Calculated properties

AlN in the flat-layer P6_3/mmc-type hexagonal structure (planarity imposed), with Zn on 16.7% and Zr on 16.7% of cation sites, pinned to the wurtzite polymorph's (0001) surface mesh, biaxial in-plane strain of +2%, cation disorder from a single Al32Zn8Zr8N48 SQS / GGA-PBEsol (remark: not checked against measurements) / film energy relative to the wurtzite-type film 167.2 meV per formula unit
ZnO, layered hexagonal, buckling suppressed by constraint, Cd dopant on 8.33% of cation sites, pinned to the wurtzite polymorph's (0001) surface mesh, biaxial in-plane strain of -1%, cation disorder from a single Zn44Cd4O48 SQS / r2SCAN+rVV10 (remark: not checked against measurements) / film energy relative to the wurtzite-type film 288.1 meV per formula unit
layered hexagonal (held flat) Al0.75Sc0.25N with Si on 6.25% of the cation sites and compensating vacancies on 2.08% of the cation sites, clamped to the wurtzite phase's (0001) plane at -3% biaxial strain, one quasi-random Al32Sc12Si3N48 cell / LDA (remark: not checked against measurements) / film energy relative to the wurtzite-type film 458.6 meV per formula unit
layered hexagonal (held flat) ZnO with Ca on 8.33% of the cation sites, clamped to the wurtzite phase's (0001) plane at +2% biaxial strain, one quasi-random Zn44Ca4O48 cell / GGA-PBEsol (remark: not checked against measurements) / film energy relative to the wurtzite-type film 135.1 meV per formula unit
layered hexagonal (held flat) GaN with Ca on 16.7% of the cation sites and Hf on 16.7% of the cation sites, clamped to the wurtzite phase's (0001) plane at -2% biaxial strain, one quasi-random Ga32Ca8Hf8N48 cell / r2SCAN+rVV10 (remark: not checked against measurements) / film energy relative to the wurtzite-type film 416.4 meV per formula unit
layered hexagonal (held flat) AlN with Zn on 16.7% of the cation sites and Si on 16.7% of the cation sites, clamped to the wurtzite phase's (0001) plane at -3% biaxial strain, one quasi-random Al32Zn8Si8N48 cell / HSE06 on r2SCAN+rVV10 geometries (remark: not checked against measurements) / film energy relative to the wurtzite-type film 686.2 meV per formula unit
AlN, layered hexagonal, buckling suppressed by constraint, Y dopant on 33.3% of cation sites, pinned to the wurtzite polymorph's (0001) surface mesh, biaxial in-plane strain of +3%, cation disorder from a single Al32Y16N48 SQS / HSE06 on r2SCAN+rVV10 geometries (remark: not checked against measurements) / film energy relative to the wurtzite-type film 187.9 meV per formula unit
silicon-doped, cation-deficient AlN, hexagonal BN-like polymorph with planarity enforced, 6.25% dopant and 2.08% compensating vacancies on cation sites, pinned to the wurtzite polymorph's (0001) surface mesh, biaxial in-plane strain of +3%, cation disorder from a single Al44Si3N48 SQS / LDA (remark: not checked against measurements) / film energy relative to the wurtzite-type film 174.5 meV per formula unit
AlN in the flat-layer P6_3/mmc-type hexagonal structure (planarity imposed), with Ca on 8.33% and Hf on 8.33% of cation sites, pinned to the wurtzite polymorph's (0001) surface mesh, biaxial in-plane strain of +1%, cation disorder from a single Al40Ca4Hf4N48 SQS / LDA (remark: not checked against measurements) / film energy relative to the wurtzite-type film 257.7 meV per formula unit
layered hexagonal (held flat) AlN with Zn on 16.7% of the cation sites and Ti on 16.7% of the cation sites, clamped to the wurtzite phase's (0001) plane at +3% biaxial strain, one quasi-random Al32Zn8Ti8N48 cell / r²SCAN (remark: not checked against measurements) / film energy relative to the wurtzite-type film 151.8 meV per formula unit
layered hexagonal (held flat) AlN with Mg on 8.33% of the cation sites and Ti on 8.33% of the cation sites, clamped to the wurtzite phase's (0001) plane at -2% biaxial strain, one quasi-random Al40Mg4Ti4N48 cell / GGA-PBEsol (remark: not checked against measurements) / film energy relative to the wurtzite-type film 438.0 meV per formula unit
GaN, layered hexagonal, buckling suppressed by constraint, In dopant on 16.7% of cation sites, pinned to the wurtzite polymorph's (0001) surface mesh, biaxial in-plane strain of -2%, cation disorder from a single Ga40In8N48 SQS / GGA-PBEsol (remark: not checked against measurements) / film energy relative to the wurtzite-type film 610.6 meV per formula unit